{"formula": "Pb2CGe", "sg": "P3m1, trigonal", "xc": "DFT-PBEsol", "θ_D from elastic constants [K]": 167.6}
{"formula": "AlY6Li", "sg": "P-6m2, hexagonal", "xc": "DFT (r2SCAN)", "cell volume per atom [Å³ per atom]": 28.5}
{"formula": "TiTaC2", "sg": "P63mc, hexagonal", "xc": "DFT-PBEsol", "cell volume per atom [Å³ per atom]": 12.0}
{"formula": "wurtzite Si0.5Ge0.5", "xc": "DFT-PBEsol", "cell volume per atom [Å³ per atom]": 21.2}
{"formula": "Pb2HfZrO6", "sg": "R3m", "case": "+2.4% biaxial strain in the (11-20) plane", "xc": "HSE06@PBE", "calculated band-gap energy [eV]": 4.44}
{"formula": "Hf3SiO8", "sg": "Immm, orthorhombic", "case": "-0.75% biaxial strain parallel to (100)", "xc": "DFT-PBEsol", "orientationally averaged effective hole mass (harmonic average) [m_0]": 1.679, "ΔE vs. the undeformed cell [meV atom⁻¹]": 1.809, "average in-plane stress (σ_xx + σ_yy)/2 (tensile > 0) [GPa]": -3.148}
{"formula": "Cr3TaCN3", "sg": "P3m1, trigonal", "xc": "PET-OMat-S (machine-learned potential)", "elastic stiffness c44 [GPa]": 189.2, "Poisson's ratio (Voigt–Reuss–Hill average)": 0.229, "polycrystalline P-wave velocity [km/s]": 7.627, "isotropic aggregate V_S [km/s]": 4.520, "θ_D from elastic constants [K]": 714.9}
{"formula": "InAl11", "sg": "Amm2", "xc": "DFT-PBEsol", "cell volume per atom [Å³ per atom]": 17.1}
{"formula": "InGa2AlO6", "sg": "Cm", "case": "+1% uniaxial strain along [010]", "xc": "DFT (r2SCAN)", "CBM effective mass [m_0]": 0.28}
{"formula": "MgZnO2", "sg": "R-3m", "xc": "DFT (r2SCAN)", "cell volume per atom [Å³ per atom]": 9.5}
{"formula": "ordered Mo0.25W0.75Te2", "sg": "Pm, monoclinic", "case": "-2.4% strain applied along the [100] axis", "xc": "PBE+D3(BJ)", "remark": "doubtful: the cells may differ in a second way, such as a distortion that only some of them made, so their differences needn't come from the stated change", "cell volume per atom [Å³ per atom]": 24.4}
{"formula": "half-Heusler TiCoSb", "sg": "F-43m, cubic", "case": "-2.4% strain applied along the [110] axis", "xc": "DFT (r2SCAN)", "ρ_calc [g cm⁻³]": 7.650, "average nearest-neighbor distance [Å]": 2.499, "shortest Ti nearest-neighbour distance [Å]": 2.490, "d_max from Ti to its first coordination shell [Å]": 2.562, "mean transverse strain ε_trans [%]": 0.706}
{"formula": "ordered Sn1.5GeSi0.5N4", "sg": "Pm, monoclinic", "case": "-1.5% strain applied along the [100] axis", "xc": "SevenNet-l3i5 (machine-learned potential)", "cell volume per atom [Å³ per atom]": 14.2}
{"formula": "α-SeBr", "case": "under 4 GPa pressure", "xc": "GW (G0W0@PBE)", "calculated minimum vertical band gap [eV]": 1.655}
{"formula": "PbGe3", "sg": "R3m, rhombohedral", "xc": "revPBE", "remark": "doubtful: it includes the strain energy of another functional's geometry", "formation enthalpy [eV/atom]": 0.20}
{"formula": "In2Ga2PSbAs2", "sg": "C2", "case": "at 6 GPa", "xc": "DFT-PBE", "d_max from Sb to its first coordination shell [Å]": 2.745, "ΔV/V [%]": -8.835}
{"formula": "Ru5GeSi2", "sg": "P2/m, monoclinic", "case": "-1% biaxial strain parallel to (100)", "xc": "DFT-PBE", "d_max from Ru to its first coordination shell [Å]": 2.991, "strain component in the direction normal to (100) [%]": 1.327}
{"formula": "ordered Na0.5Li0.5S", "sg": "P3m1, trigonal", "case": "+1.5% biaxial strain parallel to (0001), zero out-of-plane strain", "xc": "DFT-PBEsol", "average nearest-neighbor distance [Å]": 2.459, "shortest Na nearest-neighbour distance [Å]": 2.700, "d_max from Na to its first coordination shell [Å]": 2.892}
{"formula": "SnSi2O6", "sg": "C222, orthorhombic", "xc": "SevenNet-0 (machine-learned potential)", "formation enthalpy [eV/atom]": -2.32}
{"formula": "Sr2HfSnO6", "sg": "P4/m", "case": "+2% biaxial strain in the (001) plane, other dimensions held", "xc": "HSE06@PBE", "calculated minimum vertical band gap [eV]": 5.333}
{"formula": "ordered Ba0.5Sr0.5TiO3", "sg": "Amm2, orthorhombic", "xc": "MACE-MPA-0 (machine-learned potential)", "formation enthalpy [eV/atom]": -3.26}
{"formula": "ScInGa2O6", "sg": "P-3m1, trigonal", "case": "-1% biaxial strain parallel to (10-10)", "xc": "DFT-PBEsol", "remark": "without LO-TO splitting", "highest Γ-point phonon frequency [cm^-1]": 681}
{"formula": "BaCdSb2", "sg": "I4/mmm, tetragonal", "xc": "DFT-PBEsol", "unit cell dimension a [Å]": 4.526, "unit-cell edge length c [Å]": 23.96, "ρ_calc [g cm⁻³]": 6.677, "average nearest-neighbor distance [Å]": 3.138, "shortest Ba nearest-neighbour distance [Å]": 3.502, "d_max from Ba to its first coordination shell [Å]": 3.980, "lab value": "a = 4.558, c = 24.16 Å (SrZnBi2 type, single crystal, X-ray diffraction), density 6.56 g/cm³ (SrZnBi2 type, single crystal, X-ray density, X-ray diffraction)"}
{"formula": "In", "sg": "Im-3m", "xc": "DFT-PBE", "Poisson's ratio (Voigt–Reuss–Hill average)": 0.455, "lab value": "In (I4/mmm): Poisson's ratio 0.45 (298 K)"}
{"formula": "ZrTi3N4", "sg": "Cmmm", "case": "+2% uniaxial strain along [100]", "xc": "DFT-PBE", "N(E) within ~0.4 eV of E_F [states/eV per atom]": 0.417, "ΔE vs. the undeformed cell [meV atom⁻¹]": 4.895, "σ_uniaxial (tensile > 0) [GPa]": 7.617}
{"formula": "Fe3Co2", "sg": "Fmmm, orthorhombic", "case": "-1% biaxial strain parallel to (100)", "xc": "DFT-PBEsol", "N(E) within ~0.2 eV of E_F [states/eV per atom]": 1.201, "degree of spin polarisation around E_F [%]": -35.72, "maximum local spin moment [μB]": 2.377, "ΔE vs. the undeformed cell [meV atom⁻¹]": 1.667, "average in-plane stress (σ_xx + σ_yy)/2 (tensile > 0) [GPa]": -2.139}
{"formula": "Co2MoVP4", "sg": "P-6m2, hexagonal", "case": "+3% uniaxial deformation along [0001], cell otherwise fixed", "xc": "MACE-MPA-0 (machine-learned potential)", "ΔE vs. the undeformed cell [meV atom⁻¹]": 11.38, "σ_uniaxial (tensile > 0) [GPa]": 9.242}
{"formula": "RhSn", "sg": "P213", "case": "-0.5% uniaxial strain along [110]", "xc": "DFT (r2SCAN)", "remark": "doubtful", "N(E) within ~0.2 eV of E_F [states/eV per atom]": 0.228}
{"formula": "ordered AlP0.6As0.4", "sg": "R3m, rhombohedral", "xc": "PET-MAD-S 1.6 (machine-learned potential)", "cell volume per atom [Å³ per atom]": 21.5}
{"formula": "ordered Hf0.75Zr0.25O2", "sg": "P-4m2, tetragonal", "xc": "DFT-PBEsol", "orientationally averaged effective hole mass (harmonic average) [m_0]": 1.137}
{"formula": "LuInGa2O6", "sg": "Cm, monoclinic", "xc": "MACE-MPA-0 (machine-learned potential)", "bulk modulus K [GPa]": 120}
{"formula": "WSTe", "sg": "R3m, rhombohedral", "case": "under 1 GPa pressure", "xc": "PBE+D3(BJ)", "unit cell dimension a [Å]": 3.316, "unit-cell edge length c [Å]": 19.10, "ρ_calc [g cm⁻³]": 9.408, "average nearest-neighbor distance [Å]": 2.519, "shortest Te nearest-neighbour distance [Å]": 2.714, "d_max from Te to its first coordination shell [Å]": 2.714}